Simulation summary

B4PN3 (P-43m)
functional: MACE-MPA-0+D3(BJ) (machine-learned potential)
bulk modulus: 219 GPa

monoclinic ordered PbSe0.2Te0.8 (C2/m)
functional: PET-MAD-S 1.6 (machine-learned potential)
bulk modulus: 40 GPa

monoclinic Sc5InN6 (C2/m)
functional: PBE
bulk modulus: 192 GPa

monoclinic GaAl3PSb3 (Cm)
functional: PET-MAD-S 1.6 (machine-learned potential)
bulk modulus: 56 GPa

monoclinic Cd3Hg2STe4 (Cm)
functional: Stillinger-Weber (force field)
bulk modulus: 47 GPa

ZrMoIr2Si2 (Pmc21)
functional: PBEsol
bulk modulus: 250 GPa

zinc-blende AlAs (F-43m)
functional: PBEsol
bulk modulus: 72 GPa
experiment: bulk modulus = 78 GPa (cubic)

monoclinic Ga4Al2P5As (Cm)
functional: GFN1-xTB (tight binding)
bulk modulus: 66 GPa

orthorhombic Ag2In2Te3Se (Fmm2)
functional: MACE-MPA-0 (machine-learned potential)
bulk modulus: 37 GPa

ZrSn3S8 (R-3m)
functional: PBEsol
bulk modulus: 39 GPa

triclinic W2MoSi5Ge (P1)
functional: PET-MAD-S 1.6 (machine-learned potential)
bulk modulus: 193 GPa

Al4GeO8 (C2/m)
functional: SevenNet-l3i5 (machine-learned potential)
bulk modulus: 169 GPa